Computed values

Task: estimate the DFT-r2SCAN result for the recoil ejection of AlF from the surface of AlN(0001) surface with F at three-quarter coverage with respect to the top Al layer (whole AlF group kicked away from the surface along its normal, ligands shared with neighbours included, 3 Al-N and 1 F-Al surface bonds, Al 1.81 Å below the topmost atom, 1.00 nm² slab cell at 0 K).
Answer: mean Bader charge on the bonded N neighbors before the kick -2.36 e